Simulation summary

supported Co_4 cluster on the θ-TaN(0001) surface with a complete NH layer in the next N positions, lowest-energy non-flat-lying structure; DFT-PBEsol (remark: an idealized termination); min. d(Co–Co), intracluster 2.31 Å; shortest adsorbate–N(surface) distance 1.89 Å; total Bader charge of the cluster 0.84 e; net Hirshfeld spin moment of the cluster 2.8 Bohr magnetons; adhesion energy relative to the free cluster frozen in its supported geometry (positive = bound) 6.58 eV